Simulation summary

P-3m1 Tm2O2S(0001) on Fm-3m HfO2(111)
functional: r2SCAN+rVV10 with HSE06 band edges
remark: 4f levels left out
ΔEv (Tm2O2S relative to HfO2): 0.78 eV
ΔEc (Tm2O2S relative to HfO2): -0.52 eV